DFT results

1. Al₅As₆In₂Sb in R3m, #160, (0001)-plane biaxial strain: -2.25%, cell clamped out of plane: DFT-PBEsol lowest zone-centre optic mode frequency (negative when imaginary) 22.28 cm^-1
2. AlGe₅Ni₄Ru₂ in I4/mmm, #139: PET-OMat-S (machine-learned potential) lowest zone-centre optic mode frequency (negative when imaginary) -42.14 cm^-1
3. Co₃Si in Pm3̄m, #221, under biaxial strain of +1.5% in the (111) plane: DFT-r2SCAN (remark: doubtful: the run may have ended in a false, metastable or unconverged electronic or spin state) lowest zone-centre optic mode frequency (negative when imaginary) 177.6 cm^-1
4. As₃HgMgPSn₂ in P1, #1, under biaxial strain of +2.25% in the (001) plane: DFT-r2SCAN lowest zone-centre optic mode frequency (negative when imaginary) 40.70 cm^-1
5. PtGaF6 in C2/m: rVV10 lowest zone-centre optic mode frequency (negative when imaginary) 66.41 cm^-1
6. Hg3SSe2 in Imm2: DFT-PBEsol lowest zone-centre optic mode frequency (negative when imaginary) 21.19 cm^-1
7. antiperovskite Ca₃OSn in Pm3̄m, #221, under uniaxial strain of -4.5% in the [111] direction: GAM lowest zone-centre optic mode frequency (negative when imaginary) 122.5 cm^-1
8. GeHfO₆Sn in P312, #149: DFT-PBEsol lowest zone-centre optic mode frequency (negative when imaginary) 73.45 cm^-1, direction-averaged optical dielectric constant 4.909, mean long-wavelength refractive index 2.216